Simulation summary

1. CuAu-type ZrHg: GGA-PBEsol electron-phonon-coupling-weighted log-average phonon energy 11.5 meV, London magnetic penetration depth of the defect-free crystal 42 nm, superconducting coherence length in the clean limit 693 nm, electron–phonon coupling constant times mean square phonon energy 98 meV²
2. MgIn3 (Pm-3m, #221): GGA-PBEsol electron-phonon-coupling-weighted log-average phonon energy 7.8 meV, London magnetic penetration depth of the defect-free crystal 28 nm, superconducting coherence length in the clean limit 1204 nm, superconducting gap anisotropy on the Fermi surface 42 %, electron–phonon coupling constant times mean square phonon energy 62 meV²
3. Hf2Ta5In (P4/mmm): GGA-PBEsol electron-phonon-coupling-weighted log-average phonon energy 11.5 meV, London magnetic penetration depth of the defect-free crystal 51 nm, superconducting coherence length in the clean limit 47 nm, superconducting gap anisotropy on the Fermi surface 41 %, electron–phonon coupling constant times mean square phonon energy 160 meV²
4. ThRhP (I41md, #109): GGA-PBEsol electron-phonon-coupling-weighted log-average phonon energy 10.4 meV, London magnetic penetration depth of the defect-free crystal 85 nm, superconducting coherence length in the clean limit 53 nm, superconducting gap anisotropy on the Fermi surface 62 %, electron–phonon coupling constant times mean square phonon energy 167 meV², thermodynamic critical field Hc at 0 K 55 mT
5. TaVOs (P3m1, #156): GGA-PBEsol electron-phonon-coupling-weighted log-average phonon energy 22.5 meV, electron–phonon coupling constant times mean square phonon energy 159 meV²
6. Ba2AlGeSi2 (P-6m2, #187): GGA-PBEsol electron-phonon-coupling-weighted log-average phonon energy 13.1 meV, London magnetic penetration depth of the defect-free crystal 68 nm, superconducting coherence length in the clean limit 66 nm, superconducting gap anisotropy on the Fermi surface 58 %, electron–phonon coupling constant times mean square phonon energy 261 meV²
7. Sc2BeZn (Fm-3m, #225): r²SCAN electron-phonon-coupling-weighted log-average phonon energy 21.2 meV, defect-free London length λL with the r2SCAN functional 50 nm, intrinsic coherence length ξ0 from r²SCAN 2101 nm, λ⟨ω²⟩ (r2SCAN) 312 meV²
8. ZrOsP (P-62m, #189): GGA-PBEsol electron-phonon-coupling-weighted log-average phonon energy 10.8 meV, London magnetic penetration depth of the defect-free crystal 106 nm, superconducting coherence length in the clean limit 5 nm, superconducting gap anisotropy on the Fermi surface 26 %, electron–phonon coupling constant times mean square phonon energy 569 meV², depairing critical current density in the clean limit 173 MA/cm²
9. SrPt3In2 (P6mm, #183): GGA-PBEsol electron-phonon-coupling-weighted log-average phonon energy 9.2 meV, electron–phonon coupling constant times mean square phonon energy 31 meV²
10. Au2TlBi (P-6m2, #187): GGA-PBEsol electron-phonon-coupling-weighted log-average phonon energy 5.5 meV, London magnetic penetration depth of the defect-free crystal 37 nm, superconducting coherence length in the clean limit 1267 nm, electron–phonon coupling constant times mean square phonon energy 28 meV²
11. Li2HgCd (Fm-3m, #225): GGA-PBEsol electron-phonon-coupling-weighted log-average phonon energy 8.9 meV, London magnetic penetration depth of the defect-free crystal 30 nm, superconducting coherence length in the clean limit 1414 nm, electron–phonon coupling constant times mean square phonon energy 169 meV²
12. CaNi2Ge2 (I4/mmm, #139): GGA-PBEsol electron-phonon-coupling-weighted log-average phonon energy 13.0 meV, London magnetic penetration depth of the defect-free crystal 44 nm, superconducting coherence length in the clean limit 2077 nm, electron–phonon coupling constant times mean square phonon energy 120 meV²
13. LaAuGa (I41md, #109): GGA-PBEsol electron-phonon-coupling-weighted log-average phonon energy 4.6 meV, London magnetic penetration depth of the defect-free crystal 105 nm, superconducting coherence length in the clean limit 16 nm, superconducting gap anisotropy on the Fermi surface 39 %, electron–phonon coupling constant times mean square phonon energy 90 meV²
14. Mg2AlB6 (P6/mmm, #191): GGA-PBEsol electron-phonon-coupling-weighted log-average phonon energy 63.0 meV, London magnetic penetration depth of the defect-free crystal 36 nm, superconducting coherence length in the clean limit 719 nm, superconducting gap anisotropy on the Fermi surface 409 %, electron–phonon coupling constant times mean square phonon energy 2147 meV²
15. 1T-tantalum carbosulfide: GGA-PBEsol electron-phonon-coupling-weighted log-average phonon energy 18.9 meV, London magnetic penetration depth of the defect-free crystal 61 nm, superconducting coherence length in the clean limit 470 nm, superconducting gap anisotropy on the Fermi surface 50 %, electron–phonon coupling constant times mean square phonon energy 506 meV²
16. TaNb2Sn (P42/mmc): GGA-PBEsol electron-phonon-coupling-weighted log-average phonon energy 12.1 meV, London magnetic penetration depth of the defect-free crystal 86 nm, superconducting coherence length in the clean limit 9 nm, superconducting gap anisotropy on the Fermi surface 41 %, electron–phonon coupling constant times mean square phonon energy 319 meV²